Computed values

CoIr2In3 (space group P-3m1), on the lattice of CoNi2In3 by r2SCAN => average DOS within approximately ±0.2 eV of the Fermi level 0.346 states/eV per atom, spin polarization near EF 27.28 %, highest spin magnetic moment among all atomic sites 1.432 μB
luzonite (Cu3AsS4) by PET-OMAD-S (machine-learned potential) => isotropic shear modulus μ (Hill approximation) 28.81 GPa, E_VRH 77.38 GPa, single-crystal elastic constant C11 105.3 GPa, single-crystal elastic constant C12 71.38 GPa, single-crystal elastic constant C13 70.76 GPa, single-crystal elastic constant C33 103.7 GPa [expt.: Cu3AsS4 (phase not stated): shear modulus 47.5 GPa (298 K, ultrasound), Young's modulus 132 GPa (298 K)]
NbIr2Co (space group Cmcm) by MACE-MPA-0 (machine-learned potential) => cell volume per atom 14 Å³ per atom
AlLa2Te (space group R-3m) by SevenNet-l3i5 (machine-learned potential) (remark: doubtful: it relaxed to a cell whose proportions differ from the given one's by over 8%) => incompressibility 42 GPa